| formula | case | functional | remark | core-level C 1s binding-energy shift (relative to C bonded to O and Mo in gaseous hexacarbonylmolybdenum) [eV] |
|---|---|---|---|---|
| bare hexagonal La2O3(0001) | C atom (bonded to O and Mo; one of 4 alike) of intact adsorbed Mo(CO)6, coverage 0.83 per nm² | PBEsol ΔSCF on r2SCAN+rVV10 geometries | not checked against measurements; a bond of the surface opens; a little less sure, as it converged slowly | -2.34 |